DFT results

At the HSE06 + Boltzmann transport with a constant mean free path level, CrB-type CaSi (after r2SCAN structural relaxation, unit cell with c < a < b) (remark: not checked against measurements) shows a relative resistivity change in a transverse magnetic field (orbital effect, averaged over three axes, B times mean free path of 100 T nm) of 0.68 %, a relative resistivity change in a transverse magnetic field (orbital effect, averaged over three axes, B times mean free path of 1000 T nm) of 38 %, a longitudinal Lorentz-force magnetoresistance Δρ/ρ0 (three-axis mean, B × mean free path = 100 T nm) of 0.26 % and a longitudinal Lorentz-force magnetoresistance Δρ/ρ0 (three-axis mean, B × mean free path = 1000 T nm) of 9.3 %.
According to rev-vdW-DF2//r2SCAN+rVV10, the reaction Ru(tmm)(CO)3 → Ru(tmm)(CO)3* (between the inhibitors; Ru(tmm)(CO)3 = tricarbonyl(trimethylenemethane)ruthenium) at a full inhibitor layer of acetylacetone (enol) (bound by Hacac → C5H7O2* + ½ H2; 2.5 per nm²), less one molecule per cell, on bare Ru(0001) surface (lateral cell area: 1.57 nm²) (remark: not checked against measurements) has a reaction energy to the adsorbed products, relative to the separated reactants of -2.18 eV.